DFT results

Within r2SCAN meta-GGA, tetragonal ThMgAu2Al (No. 129) is found to have a ρ of 10.55 g cm⁻³, a decomposition energy ΔEd (compound minus competing phases) of 49 meV/atom, an E_coh of 4.26 eV/atom and a density of states at the Fermi energy of 0.68 per eV per atom.